Calculated properties

rock-salt TiN (Fm-3m) was studied in derived from r2SCAN and from the RPA on formation and cohesion (on PBEsol's orbitals), where its RPA formation energy minus that of the density functional equals 0.21 eV per atom.